Computed values

formula & symmetry & case & method & result & experiment \\
\hline
Fe2Pt2NiAuCu2 & P-4m2 & 2 + 2 superlattice & LDA & magnetic moment per atom 0.9 μ_B/atom & - \\
titanium mononitride (TiN) & P$\bar{6}$2m & - & r2SCAN & ΔE$_{f}$ -1.6 eV per atom & TiN (B1, Fm-3m): formation enthalpy -336.2 kJ/mol (298 K) \\
indium(I) oxide (In$_{2}$O) & - & free-standing 2D crystal, two layers, turned 180°, In over a deeper In & r²SCAN+D3(BJ) & lattice parameter a 3.175 angstrom; nearest-neighbor distance averaged over all atoms 2.410 angstrom; z$_{max}$ − z$_{min}$ of the atomic positions 9.965 angstrom; interlayer separation d (center to center) 6.826 angstrom & - \\
Pt2Ge2TeSe & P21 & 2 + 2 superlattice & HSE06 & theoretical E$_{gap}$ 0.6 eV & - \\